Formula & System & Method & Remark & Ca–C stretching force constant for the 2 nearest C neighbors [eV/Å²] & Ca–C stretching force constant for the 3rd to 4th nearest C atoms [eV/Å²] \\
\hline
diamond (C) & substitutional Ca atom, charge state q = 0 & DFT-PBEsol & rough, as its electronic state depends on the k-points; the force constants are rough; sensitive to a small gap between the defect's levels & 25.0 & 19.1 \\